CeCoIn5 (P4/mmm): theory against experiment

Lattice constant a
- lab: 4.613 Å (tetragonal)
- calculated, DFT-PBEsol: 4.557 Å
- calculated, B3LYP: 4.795 Å
- calculated, BLYP: 4.76 Å
- calculated, PBE0: 4.698 Å
- calculated, hybrid DFT (HSE06): 4.712 Å
- calculated, HSEsol: 4.63 Å
- calculated, DFT (r2SCAN): 4.635 Å
- calculated, DFT (LDA): 4.506 Å
- calculated, rVV10: 4.672 Å
- calculated, HSE06+D3: 4.594 Å
- calculated, optB88-vdW: 4.633 Å
- calculated, DFT-PBE: 4.643 Å
- calculated, revPBE+D3: 4.563 Å
- calculated, revTPSS: 4.547 Å

Debye temperature
- lab: 161 K
- calculated, DFT (r2SCAN): 262 K

Lattice constant c
- lab: 7.54 Å (tetragonal)
- lab: 7.551 Å (tetragonal)
- calculated, r2SCAN+D3: 7.453 Å
- calculated, rev-vdW-DF2: 7.529 Å
- calculated, RPBE: 7.648 Å
- calculated, r2SCAN+D4: 7.469 Å
- calculated, DFT (r2SCAN): 7.492 Å
- calculated, vdW-DF3-opt2: 7.504 Å
- calculated, HSEsol: 7.461 Å
- calculated, DFT-PBEsol: 7.422 Å
- calculated, DFT-PBE: 7.562 Å
- calculated, HSE06+D3: 7.418 Å
- calculated, AM05: 7.414 Å
- calculated, DFT (LDA): 7.342 Å
- calculated, PBE0: 7.542 Å
- calculated, hybrid DFT (HSE06): 7.54 Å